Computed values

## zinc-blende GaN, (110) facet, d_slab = 9.7 Å
DFT-r2SCAN results
ionisation energy: 5.98 eV
observed: GaN (P63mc): ionisation energy = 7.5 eV (p-type; sum of electron affinity and band gap)

## CuPt-ordered In0.5Ga0.5As in R3m, (11-20) facet, d_slab = 6.2 Å
DFT-PBEsol results
conduction band minimum below the vacuum level: 4.71 eV

## ordered InTe0.5Se0.5 in R3m, atomically thin sheet, 2 monolayers
PBE+D3(BJ) results
directional harmonic mean hole mass ⟨1/mh*⟩⁻¹: 1.575 mₑ

## C5 Ge1 Si4 Sn2 in P3m1, neutral Si-site vacancy (V_Si) (site 1 of 4), 36-atom cell, chemical potentials of the pure elements
PET-MAD-S 1.6 (machine-learned potential) results
defect formation enthalpy ΔHf: -0.19 eV

## diamond-cubic Ge in Fd-3m, (001) surface, 4.3 Å film, hydrogen-capped
r2SCAN+D3(BJ) results
conduction band minimum below the vacuum level: 3.00 eV

## V6AlSb (vanadium aluminum antimonide) in Pm-3, neutral vanadium antisite on the Sb site, cell size N_atoms = 32
vdW-DF results
D(E) averaged from about 0.4 eV below to about 0.4 eV above EF: 1.273 states/eV per atom

## intermetallic Cd2Al5 in I4/mmm
DFT-PBEsol results
ΔEf: 0.08 eV per atom

## Hf5Zr2N7 (hafnium zirconium nitride) in C2/m
DFT-PBE results
D(E) averaged from about 0.4 eV below to about 0.4 eV above EF: 0.308 states/eV per atom

## intermetallic Cu3Al2 in C2/m, (001) facet, d_slab = 8.5 Å
DFT-PBE results
remark: doubtful: it includes the strain energy of another functional's geometry
γ_surf: 1.41 J/m2

## ZrSSe in P3m1
PBE+D3(BJ) results
calculated max. energy gap near EF: 0.412 eV
calculated E_LUMO − E_HOMO: 0.412 eV
observed: ZrSSe (P-3m1): band gap = 1.46 eV (single crystal, n-type, approximate)

## HfGeSi2O8 in P21
DFT-PBEsol results
atomic volume: 18.0 Å³/atom

## Ga2AlSb3 (gallium aluminum antimonide) in P3m1, neutral Al-site vacancy (V_Al), cell size N_atoms = 24
DFT-r2SCAN results
mean outward relaxation of the nearest neighbours around the defect: -0.228 Å
maximum displacement of a host atom from its unrelaxed position: 0.280 Å

## 2H-SiC in P6_3mc, (10-10) facet, 13.3 Å film with H-terminated surfaces
HSE06@PBE results
conduction band minimum below the vacuum level: 1.96 eV

## 2H-MoS2, neutral Mo-site vacancy (V_Mo), +2% biaxial strain in the (0001) plane, 24-atom supercell
DFT (LDA) results
remark: doubtful: the moment doesn't fit the electron count, so bands are partly filled on this k-mesh
M_tot per cell: 1.74 Bohr magnetons
max. atomic spin moment ms: 0.224 Bohr magnetons

## B1 GeC, (001) facet, d_slab = 6.5 Å
DFT-PBEsol results
D(E) averaged from about 0.2 eV below to about 0.2 eV above EF: 0.443 states/eV per atom

## ordered Sn0.25Ge0.25Si0.5O2 in P1, B-for-Si substitution (B_Si) (site 2 of 2), 1 out of 4
DFT (LDA) results
M_tot per cell: 1 Bohr magnetons
max. atomic spin moment ms: 0.284 Bohr magnetons